Relaxed structures from a DFT study of Fe on Si's site at the C core of the Lomer edge dislocation in SiC (F-43m)

They can include metastable forms and reference structures, such as a clean host or a free molecule. Learned potentials proposed many of the starting structures, and made any amorphous part.

The defect in the dipole's cell (C280FeSi279, charge -1, net moment 5 μB), relaxed in r2SCAN:
560
Lattice="15.3561 -15.482 -1.5404 15.3562 15.482 1.5401 0 0 12.3218" pbc="T T T"
C 23.544 -3.771 -0.064
Si 15.32 -13.817 0
C 16.974 -12.722 0
C 13.924 -12.646 0
Si 15.75 -9.396 0
Si 18.83 -9.442 0
Si 12.738 -9.321 0
Si 9.729 -9.211 0
C 20.431 -8.356 0
C 14.277 -8.265 0
C 17.315 -8.304 0
C 8.187 -8.197 0
C 11.27 -8.209 0
Si 6.649 -5.163 0
Si 9.726 -5.163 0
Si 12.734 -5.073 0
Si 15.732 -4.989 0
Si 18.825 -4.946 0.001
Si 21.978 -4.882 -0.004
Si 25.11 -4.882 -0.004
C 8.187 -4.178 0
C 5.179 -4.06 0
C 11.195 -4.06 0
C 14.161 -3.907 0
C 17.21 -3.861 0.001
C 20.336 -3.791 0.002
C 26.752 -3.792 0.002
Si 7.038 -1.04 0
Si 9.337 -1.04 0
Si 4.18 -0.677 0
Si 12.195 -0.677 0
Si 1.131 -0.581 0.001
Si 15.244 -0.581 0.001
Si 18.345 -0.51 0.002
Si 28.743 -0.51 0.001
Si 21.52 -0.359 0.011
Si 25.569 -0.359 0.011
C 15.079 -14.901 1.541
Si 14.078 -11.562 1.541
Si 17.126 -11.63 1.541
C 18.762 -10.561 1.541
C 15.668 -10.487 1.541
C 12.678 -10.375 1.541
Si 8.187 -7.186 1.54
Si 11.272 -7.189 1.54
Si 14.288 -7.197 1.54
Si 17.328 -7.191 1.54
Si 20.439 -7.202 1.54
Si 23.544 -7.206 1.54
C 6.641 -6.178 1.54
C 9.734 -6.178 1.54
C 12.777 -6.12 1.54
C 15.787 -6.083 1.54
C 18.866 -6.076 1.54
C 21.987 -6.044 1.54
Si 8.187 -3.176 1.54
Si 5.253 -3.018 1.541
Si 11.122 -3.018 1.54
Si 14.034 -2.822 1.54
Si 17.082 -2.756 1.54
Si 20.234 -2.65 1.54
Si 26.853 -2.65 1.54
Fe 23.544 -2.459 1.54
C 6.773 -2.05 1.54
C 9.602 -2.05 1.54
C 3.935 -1.759 1.541
C 12.44 -1.759 1.54
C 15.45 -1.669 1.54
C 18.525 -1.606 1.54
C 28.563 -1.607 1.54
C 21.631 -1.413 1.54
C 25.457 -1.413 1.541
Si 6.237 1.436 1.54
Si 10.139 1.435 1.54
Si 3.052 1.599 1.54
Si 13.323 1.599 1.54
Si 16.411 1.665 1.54
Si 19.428 1.763 1.54
Si 27.659 1.763 1.54
Si 22.254 2.08 1.54
Si 24.832 2.079 1.54
C 8.187 2.408 1.54
C 4.782 2.655 1.54
C 11.592 2.655 1.54
C 14.757 2.759 1.54
C 17.806 2.836 1.54
C 20.699 3.048 1.54
C 26.388 3.047 1.54
C 23.543 3.32 1.54
Si 6.623 5.946 1.54
Si 9.752 5.946 1.54
Si 12.901 6.04 1.54
Si 15.981 6.086 1.54
Si 18.993 6.161 1.54
Si 22.002 6.271 1.54
C 8.187 7.106 1.54
C 11.3 7.126 1.54
C 14.416 7.177 1.54
C 17.454 7.217 1.54
C 20.461 7.273 1.54
Si 18.997 10.409 1.54
Si 12.906 10.536 1.541
Si 15.999 10.493 1.54
C 14.521 11.621 1.541
C 17.57 11.575 1.54
Si 15.318 -13.817 3.081
C 16.973 -12.723 3.081
C 13.923 -12.646 3.084
Si 15.75 -9.396 3.081
Si 18.83 -9.442 3.081
Si 12.738 -9.321 3.081
Si 9.729 -9.211 3.081
C 20.431 -8.356 3.081
C 14.277 -8.265 3.081
C 17.314 -8.304 3.081
C 8.187 -8.196 3.081
C 11.27 -8.209 3.081
Si 6.649 -5.163 3.081
Si 9.726 -5.163 3.081
Si 12.734 -5.073 3.081
Si 15.732 -4.989 3.081
Si 18.825 -4.946 3.08
Si 21.978 -4.882 3.084
Si 25.11 -4.882 3.085
C 8.187 -4.178 3.081
C 5.179 -4.06 3.081
C 11.195 -4.06 3.081
C 14.161 -3.907 3.081
C 17.21 -3.861 3.08
C 20.335 -3.791 3.079
C 23.544 -3.771 3.145
C 26.752 -3.792 3.079
Si 7.038 -1.04 3.081
Si 9.337 -1.04 3.081
Si 4.18 -0.677 3.081
Si 12.195 -0.677 3.081
Si 1.131 -0.581 3.08
Si 15.244 -0.581 3.08
Si 18.345 -0.51 3.079
Si 28.743 -0.51 3.079
Si 21.52 -0.359 3.07
Si 25.569 -0.358 3.07
C 5.9 0.377 3.081
C 10.475 0.376 3.081
C 2.804 0.516 3.081
C 13.57 0.516 3.081
C 16.653 0.581 3.081
C 19.736 0.693 3.089
C 27.351 0.692 3.089
C 22.72 1.065 3.08
C 24.366 1.064 3.08
Si 8.187 3.578 3.081
Si 4.909 3.762 3.081
Si 11.466 3.762 3.081
Si 14.604 3.852 3.081
Si 17.653 3.92 3.081
Si 20.608 4.097 3.081
Si 26.479 4.096 3.081
Si 23.544 4.283 3.08
C 6.597 4.781 3.081
C 9.778 4.781 3.081
C 12.969 4.921 3.081
C 16.063 4.995 3.081
C 19.053 5.107 3.081
C 22.013 5.268 3.081
C 25.074 5.268 3.081
Si 11.292 8.28 3.081
Si 14.403 8.29 3.081
Si 17.443 8.285 3.081
Si 20.459 8.293 3.081
C 9.744 9.438 3.081
C 12.865 9.406 3.081
C 15.944 9.399 3.081
C 18.954 9.362 3.081
Si 14.65 12.726 3.081
Si 17.697 12.66 3.081
C 16.281 13.814 3.081
C 15.07 -14.904 4.621
Si 14.077 -11.562 4.622
Si 17.125 -11.631 4.621
C 18.761 -10.561 4.621
C 15.667 -10.487 4.622
C 12.678 -10.375 4.621
Si 8.187 -7.185 4.621
Si 11.272 -7.189 4.621
Si 14.288 -7.197 4.621
Si 17.327 -7.192 4.621
Si 20.435 -7.207 4.624
Si 23.544 -7.21 4.623
C 6.641 -6.177 4.621
C 9.734 -6.177 4.621
C 12.777 -6.119 4.621
C 15.787 -6.083 4.621
C 18.866 -6.076 4.621
C 21.98 -6.051 4.627
Si 8.187 -3.175 4.621
Si 5.251 -3.017 4.621
Si 11.124 -3.017 4.621
Si 14.04 -2.822 4.621
Si 17.097 -2.758 4.619
Si 20.258 -2.667 4.615
Si 26.829 -2.668 4.615
Si 23.544 -2.552 4.598
C 6.772 -2.05 4.621
C 9.603 -2.05 4.621
C 3.931 -1.759 4.621
C 12.444 -1.759 4.621
C 15.461 -1.67 4.62
C 18.555 -1.609 4.619
C 28.533 -1.61 4.619
C 21.763 -1.478 4.615
C 25.325 -1.479 4.615
Si 6.236 1.436 4.621
Si 10.139 1.435 4.621
Si 3.05 1.599 4.621
Si 13.325 1.599 4.621
Si 16.413 1.664 4.621
Si 19.429 1.764 4.623
Si 27.658 1.764 4.623
Si 22.254 2.08 4.618
Si 24.833 2.08 4.618
C 8.187 2.408 4.621
C 4.782 2.655 4.621
C 11.593 2.655 4.621
C 14.758 2.759 4.621
C 17.808 2.836 4.624
C 20.699 3.048 4.622
C 26.387 3.048 4.622
C 23.543 3.319 4.621
Si 6.623 5.946 4.621
Si 9.752 5.946 4.621
Si 12.901 6.04 4.621
Si 15.981 6.086 4.621
Si 18.993 6.161 4.621
Si 22.002 6.271 4.621
C 8.187 7.106 4.622
C 11.3 7.126 4.621
C 14.416 7.177 4.621
C 17.454 7.217 4.621
C 20.461 7.273 4.621
Si 18.997 10.409 4.621
Si 12.906 10.536 4.62
Si 15.999 10.493 4.621
C 14.521 11.621 4.62
C 17.57 11.575 4.621
Si 15.314 -13.82 6.161
C 13.918 -12.65 6.161
C 16.97 -12.725 6.161
Si 15.75 -9.396 6.161
Si 18.829 -9.443 6.162
Si 12.738 -9.321 6.161
Si 9.729 -9.21 6.161
C 20.43 -8.359 6.163
C 14.277 -8.265 6.161
C 17.314 -8.304 6.161
C 8.187 -8.196 6.161
C 11.27 -8.208 6.161
Si 6.649 -5.163 6.161
Si 9.726 -5.163 6.161
Si 12.735 -5.073 6.161
Si 15.733 -4.989 6.161
Si 18.824 -4.948 6.16
Si 21.969 -4.882 6.158
Si 25.118 -4.882 6.159
C 8.187 -4.178 6.161
C 5.178 -4.06 6.161
C 11.196 -4.06 6.161
C 14.163 -3.907 6.161
C 17.214 -3.86 6.161
C 20.339 -3.792 6.16
C 26.748 -3.792 6.16
C 23.544 -3.693 6.166
Si 7.038 -1.04 6.161
Si 9.337 -1.04 6.161
Si 4.177 -0.678 6.161
Si 12.198 -0.678 6.161
Si 1.125 -0.583 6.161
Si 15.25 -0.583 6.161
Si 18.356 -0.516 6.16
Si 28.731 -0.516 6.16
Si 21.552 -0.37 6.156
Si 25.536 -0.371 6.156
C 5.898 0.376 6.161
C 10.477 0.376 6.161
C 2.8 0.515 6.161
C 13.575 0.515 6.161
C 16.662 0.578 6.161
C 19.757 0.676 6.161
C 27.33 0.676 6.161
C 22.724 1.066 6.16
C 24.363 1.066 6.16
Si 8.187 3.577 6.161
Si 4.908 3.761 6.161
Si 11.466 3.761 6.161
Si 14.606 3.851 6.162
Si 17.654 3.92 6.162
Si 20.609 4.097 6.161
Si 26.478 4.097 6.161
Si 23.544 4.283 6.161
C 6.596 4.781 6.162
C 9.778 4.78 6.162
C 12.97 4.92 6.162
C 16.064 4.994 6.162
C 19.053 5.108 6.162
C 22.014 5.268 6.162
C 25.074 5.268 6.161
Si 11.296 8.274 6.164
Si 14.404 8.29 6.161
Si 17.443 8.285 6.161
Si 20.459 8.293 6.161
C 9.751 9.431 6.167
C 12.865 9.405 6.161
C 15.944 9.399 6.161
C 18.954 9.363 6.161
Si 14.635 12.724 6.159
Si 17.691 12.66 6.161
C 16.27 13.813 6.161
C 15.069 -14.904 7.702
Si 14.077 -11.562 7.7
Si 17.124 -11.632 7.701
C 18.76 -10.563 7.701
C 15.667 -10.488 7.7
C 12.678 -10.375 7.701
Si 8.187 -7.185 7.702
Si 11.272 -7.188 7.701
Si 14.288 -7.197 7.701
Si 17.327 -7.192 7.701
Si 20.437 -7.205 7.701
Si 23.544 -7.209 7.701
C 6.641 -6.177 7.702
C 9.734 -6.177 7.701
C 12.777 -6.119 7.701
C 15.788 -6.083 7.701
C 18.867 -6.076 7.701
C 21.988 -6.039 7.701
Si 8.187 -3.175 7.701
Si 5.25 -3.017 7.701
Si 11.125 -3.017 7.701
Si 14.042 -2.822 7.701
Si 17.098 -2.759 7.701
Si 20.26 -2.669 7.701
Si 26.828 -2.669 7.701
Si 23.544 -2.542 7.701
C 6.771 -2.049 7.701
C 9.603 -2.05 7.701
C 3.93 -1.759 7.701
C 12.445 -1.759 7.701
C 15.464 -1.67 7.701
C 18.558 -1.611 7.701
C 28.529 -1.611 7.701
C 21.771 -1.481 7.701
C 25.317 -1.481 7.701
Si 6.234 1.435 7.701
Si 10.141 1.434 7.701
Si 3.048 1.598 7.701
Si 13.327 1.598 7.701
Si 16.417 1.662 7.701
Si 19.438 1.757 7.701
Si 27.649 1.757 7.701
Si 22.254 2.08 7.701
Si 24.832 2.08 7.701
C 8.187 2.407 7.701
C 4.78 2.654 7.701
C 11.595 2.654 7.701
C 14.761 2.757 7.701
C 17.813 2.832 7.701
C 20.701 3.047 7.701
C 26.386 3.047 7.701
C 23.544 3.319 7.701
Si 6.622 5.944 7.702
Si 9.753 5.944 7.702
Si 12.902 6.038 7.702
Si 15.981 6.086 7.701
Si 18.993 6.161 7.701
Si 22.002 6.272 7.701
C 8.187 7.105 7.703
C 11.301 7.123 7.703
C 14.416 7.177 7.702
C 17.454 7.217 7.702
C 20.461 7.274 7.701
Si 18.996 10.409 7.701
Si 12.907 10.534 7.7
Si 15.998 10.493 7.701
C 14.517 11.622 7.701
C 17.568 11.575 7.701
Si 15.318 -13.818 9.241
C 16.972 -12.723 9.241
C 13.923 -12.646 9.239
Si 15.75 -9.396 9.241
Si 18.829 -9.444 9.24
Si 12.738 -9.321 9.241
Si 9.729 -9.211 9.241
C 20.43 -8.359 9.239
C 14.277 -8.265 9.241
C 17.314 -8.305 9.241
C 8.187 -8.196 9.241
C 11.27 -8.209 9.241
Si 6.649 -5.163 9.242
Si 9.726 -5.163 9.242
Si 12.735 -5.073 9.242
Si 15.733 -4.989 9.242
Si 18.824 -4.948 9.243
Si 21.969 -4.882 9.244
Si 25.118 -4.882 9.244
C 8.187 -4.178 9.242
C 5.178 -4.06 9.242
C 11.196 -4.06 9.242
C 14.163 -3.907 9.242
C 17.214 -3.86 9.242
C 20.339 -3.792 9.242
C 26.748 -3.792 9.242
C 23.544 -3.693 9.236
Si 7.038 -1.04 9.242
Si 9.337 -1.04 9.242
Si 4.177 -0.678 9.242
Si 12.198 -0.678 9.242
Si 1.125 -0.583 9.242
Si 15.25 -0.583 9.242
Si 18.356 -0.516 9.243
Si 28.731 -0.516 9.243
Si 21.552 -0.371 9.247
Si 25.536 -0.371 9.247
C 5.898 0.376 9.242
C 10.477 0.376 9.242
C 2.8 0.515 9.242
C 13.575 0.515 9.242
C 16.662 0.578 9.242
C 19.757 0.676 9.241
C 27.33 0.676 9.241
C 22.724 1.066 9.242
C 24.363 1.066 9.242
Si 8.187 3.576 9.242
Si 4.908 3.761 9.241
Si 11.467 3.76 9.242
Si 14.606 3.85 9.241
Si 17.654 3.92 9.24
Si 20.609 4.097 9.241
Si 26.478 4.097 9.241
Si 23.544 4.283 9.242
C 6.596 4.779 9.242
C 9.778 4.779 9.242
C 12.971 4.918 9.241
C 16.064 4.994 9.241
C 19.053 5.107 9.241
C 22.014 5.268 9.241
C 25.074 5.268 9.241
Si 11.294 8.277 9.242
Si 14.404 8.29 9.242
Si 17.443 8.285 9.242
Si 20.458 8.294 9.242
C 9.743 9.443 9.242
C 12.864 9.406 9.242
C 15.943 9.399 9.242
C 18.954 9.363 9.242
Si 14.633 12.723 9.242
Si 17.689 12.66 9.242
C 16.267 13.812 9.241
C 15.078 -14.901 10.781
Si 14.078 -11.562 10.781
Si 17.126 -11.63 10.781
C 18.761 -10.561 10.781
C 15.668 -10.487 10.781
C 12.678 -10.375 10.781
Si 8.187 -7.186 10.782
Si 11.272 -7.189 10.782
Si 14.288 -7.197 10.782
Si 17.327 -7.192 10.782
Si 20.435 -7.207 10.779
Si 23.544 -7.209 10.78
C 6.641 -6.178 10.782
C 9.734 -6.178 10.782
C 12.777 -6.12 10.782
C 15.786 -6.083 10.781
C 18.866 -6.077 10.782
C 21.98 -6.051 10.776
Si 8.187 -3.175 10.782
Si 5.251 -3.017 10.782
Si 11.124 -3.017 10.782
Si 14.04 -2.822 10.782
Si 17.096 -2.758 10.783
Si 20.258 -2.667 10.788
Si 26.829 -2.668 10.787
Si 23.544 -2.553 10.805
C 6.772 -2.05 10.782
C 9.603 -2.05 10.782
C 3.931 -1.759 10.782
C 12.444 -1.759 10.782
C 15.461 -1.67 10.782
C 18.554 -1.609 10.783
C 28.533 -1.61 10.783
C 21.763 -1.478 10.787
C 25.325 -1.479 10.787
Si 6.236 1.435 10.782
Si 10.14 1.435 10.782
Si 3.05 1.598 10.782
Si 13.325 1.598 10.782
Si 16.413 1.664 10.781
Si 19.429 1.764 10.78
Si 27.658 1.764 10.78
Si 22.254 2.08 10.785
Si 24.833 2.079 10.785
C 8.187 2.407 10.782
C 4.781 2.655 10.782
C 11.593 2.654 10.782
C 14.759 2.758 10.781
C 17.808 2.836 10.779
C 20.699 3.048 10.781
C 26.387 3.048 10.78
C 23.544 3.319 10.781
Si 6.622 5.944 10.781
Si 9.753 5.944 10.781
Si 12.902 6.038 10.781
Si 15.981 6.086 10.781
Si 18.993 6.161 10.781
Si 22.002 6.271 10.782
C 8.187 7.105 10.78
C 11.301 7.123 10.78
C 14.417 7.177 10.781
C 17.454 7.217 10.781
C 20.461 7.273 10.781
Si 18.996 10.409 10.782
Si 12.907 10.533 10.783
Si 15.998 10.493 10.782
C 14.517 11.622 10.782
C 17.568 11.575 10.782
C 5.9 0.376 12.322
C 10.476 0.376 12.322
C 2.804 0.516 12.322
C 13.57 0.516 12.322
C 16.653 0.581 12.322
C 19.736 0.692 12.313
C 27.351 0.692 12.313
C 22.72 1.065 12.322
C 24.366 1.064 12.322
Si 8.187 3.577 12.322
Si 4.909 3.762 12.322
Si 11.466 3.761 12.322
Si 14.605 3.851 12.322
Si 17.653 3.92 12.321
Si 20.608 4.097 12.322
Si 26.479 4.096 12.322
Si 23.544 4.282 12.322
C 6.597 4.781 12.322
C 9.778 4.781 12.322
C 12.969 4.92 12.322
C 16.063 4.994 12.322
C 19.053 5.107 12.322
C 22.013 5.268 12.322
C 25.074 5.267 12.322
Si 11.296 8.274 12.319
Si 14.404 8.29 12.322
Si 17.443 8.285 12.322
Si 20.459 8.293 12.322
C 9.751 9.431 12.316
C 12.865 9.405 12.322
C 15.944 9.398 12.322
C 18.954 9.362 12.322
Si 14.635 12.724 12.324
Si 17.691 12.66 12.322
C 16.27 13.813 12.323
